Calculated properties

We ran DFT-r2SCAN on orthorhombic AlO3Y in Pnma and found that its average linear thermal expansion coefficient at 300 K is 6.9 10⁻⁶/K, its mean coefficient of linear thermal expansion from 300 to 1000 K is 8.6 10⁻⁶/K, its fully quasi-harmonic thermal expansion coefficient at 300 K is 7.1 10⁻⁶/K, its Grüneisen parameter γ at 300 K is 1.42, its thermal pressure coefficient at 300 K is 4.2 MPa/K and its ΔVZP/V_static is 0.84 % of volume. In experiments on it, the linear thermal expansion coefficient is 9 10⁻⁶/K (perovskite, single crystal).

We ran PBEsol+U on Ba3CaRu2O9 in P-3m1 and found that its wavenumber of the highest-lying longitudinal polar phonon is 758 1/cm.

We ran HSE06 with spin–orbit coupling on hexagonal AgBiSSe in P63mc and found that its Seebeck coefficient Sa of the undoped material at 600 K is -539 μV K⁻¹, its Seebeck coefficient Sa of the undoped material at 900 K is -340 μV K⁻¹, its thermopower S (undoped, c direction, 600 K) is 303 μV K⁻¹ and its thermopower S (undoped, c direction, 900 K) is 289 μV K⁻¹.

When BaSrSi4O4N4 in P1 is calculated with DFT-r2SCAN, the maximum Pockels coefficient r_max is 0.98 pm/V, the maximum n³r is 6.01 pm/V and the maximum n³r/ε with ε along the applied field is 0.54 pm/V.

When holes in Sr8Sb4OF2 in I4/mmm is calculated with r2SCAN with spin–orbit coupling, the maximum S²σ/τ at 300 K for abs(S) ≥ 100 μV/K is 3.2 ×10¹⁰ W/(m K² s), the maximum S²σ/τ at 600 K for abs(S) ≥ 100 μV/K is 9.2 ×10¹⁰ W/(m K² s) and the maximum S²σ/τ at 900 K for abs(S) ≥ 100 μV/K is 20 ×10¹⁰ W/(m K² s).

We ran DFT-r2SCAN on cubic CaH6IrNa in F-43m and found that its electron Fröhlich coupling constant is 2.14, its electron polaron binding energy is 88 meV, its conduction-band polaron mass is 0.79 m₀ and its average LO phonon energy is 40 meV.

When orthorhombic Ba2InS5Y in Cmc21 is calculated with r2SCAN+rVV10, the per-axis rms displacement of Ba atoms from equilibrium at 0 K is 0.040 Å, the per-axis rms displacement of Y atoms from equilibrium at 0 K is 0.040 Å, the per-axis rms displacement of In atoms from equilibrium at 0 K is 0.042 Å and the per-axis rms displacement of S atoms from equilibrium at 0 K is 0.054 Å.

When BaB2O4 in Pbcn is calculated with DFT-r2SCAN, the ν of the strongest IR band is 1388 1/cm, the intensity of the strongest infrared line is 2763 km/mol, the IR intensity summed over all modes is 6125 km/mol and the wavenumber of the highest-lying longitudinal polar phonon is 1560 1/cm.

When tetragonal Br2CsLi in P4/nmm is calculated with r2SCAN+rVV10, the Cs c-axis RMS displacement at 298 K is 0.160 Å, the rms displacement of Cs perpendicular to c at 298 K is 0.177 Å, the Li c-axis RMS displacement at 298 K is 0.159 Å, the rms displacement of Li perpendicular to c at 298 K is 0.194 Å, the Br c-axis RMS displacement at 298 K is 0.168 Å and the rms displacement of Br perpendicular to c at 298 K is 0.171 Å.

When RbLiCrO4 in P31c is calculated with DFT-r2SCAN, the E_form is -2.16 eV/atom.

We ran DFT-r2SCAN on triclinic As4O9Y2 in P-1 and found that its per-axis rms displacement of Y atoms from equilibrium at 0 K is 0.038 Å, its per-axis rms displacement of As atoms from equilibrium at 0 K is 0.041 Å and its per-axis rms displacement of O atoms from equilibrium at 0 K is 0.063 Å.

When hole transport in tetragonal CO5Sr3 in I4/mcm is calculated with r2SCAN with spin–orbit coupling, the maximum S²σ/τ at 300 K for abs(S) ≥ 100 μV/K is 17 ×10¹⁰ W/(m K² s).

When hole transport in trigonal O6SrV2 in P-31m is calculated with HSE06 with spin–orbit coupling, the Seebeck coefficient α for a doping density of 1e+18/cm³ at 300 K is 639 μV K⁻¹, the Seebeck coefficient α for a doping density of 1e+19/cm³ at 300 K is 445 μV K⁻¹, the Seebeck coefficient α for a doping density of 1e+20/cm³ at 300 K is 276 μV K⁻¹ and the Seebeck coefficient α for a doping density of 1e+21/cm³ at 300 K is 148 μV K⁻¹.

When Sc2CrTeO8 in Cmmm (at 300 K) is calculated with DFT-r2SCAN, the phonon frequency at which cumulative κ_lat reaches 50% of the total is 99 1/cm and the phonon frequency at which cumulative κ_lat reaches 90% of the total is 257 1/cm.

When cubic As4GeS8 in F-43m is calculated with DFT-r2SCAN, the computed Eg is 1.03 eV.

We ran r2SCAN+rVV10 and r2SCAN on COS in R3m (remark: signs depend on the cell's orientation) and found that its piezoelectric stress constant (e15) is 0.01 C/m², its piezoelectric stress constant (e22) is 0.03 C/m², its piezoelectric stress constant (e31) is 0.03 C/m² and its piezoelectric stress constant (e33) is 0.27 C/m².

When NiIrSbO6 in P42nm (at 600 K) is calculated with r2SCAN+U, the frequency below which phonons contribute 50% of κL in 100 nm grains is 101 1/cm and the frequency below which phonons contribute 90% of κL in 100 nm grains is 215 1/cm.

We ran r2SCAN+rVV10 on orthorhombic Cu2HgS2SnTe2 in Fmm2 (for T = 300 K) and found that its median mean free path of heat-carrying phonons is 9.6 nm, its median group velocity of heat-carrying phonons is 1.4 km/s and its median lifetime of the phonons responsible for heat conduction is 8.1 ps.

When rhombohedral CuFeLa2O6 in R-3 is calculated with r2SCAN+U, the La-projected mean phonon frequency is 122 1/cm, the Cu-projected mean phonon frequency is 260 1/cm, the Fe-projected mean phonon frequency is 276 1/cm and the O-projected mean phonon frequency is 372 1/cm.

When hole transport in orthorhombic O20Sn3Ti7 in Cmmm is calculated with HSE06 with spin–orbit coupling, the Seebeck coefficient α for a doping density of 1e+18/cm³ at 300 K is 556 μV K⁻¹, the Seebeck coefficient α for a doping density of 1e+19/cm³ at 300 K is 358 μV K⁻¹, the Seebeck coefficient α for a doping density of 1e+20/cm³ at 300 K is 172 μV K⁻¹ and the Seebeck coefficient α for a doping density of 1e+21/cm³ at 300 K is 57 μV K⁻¹.

We ran DFT-r2SCAN on orthorhombic CrGaSe3 in Pnma and found that its energy above the convex hull is 0.0 meV per atom, its energy of cohesion is 3.58 eV/atom and its mass density is 4.94 g/cm3.

When trigonal CrHoO6Te in P-31c is calculated with r2SCAN+U, the volume is 12.1 Å3/atom.

When orthorhombic BaFe2O5Y in Pmma is calculated with r2SCAN+U (remark: has imaginary modes), the softest phonon mode frequency (negative if unstable) is -48 1/cm, the maximum phonon frequency is 682 1/cm and the frequency of the uppermost LO branch as q → 0 is 665 1/cm.

When n-type conduction in monoclinic ClHOPb in C2/m is calculated with HSE06 with spin–orbit coupling, the maximum power factor divided by relaxation time at 300 K is 6.7 ×10¹⁰ W/(m K² s), the maximum power factor divided by relaxation time at 600 K is 16 ×10¹⁰ W/(m K² s) and the maximum power factor divided by relaxation time at 900 K is 24 ×10¹⁰ W/(m K² s).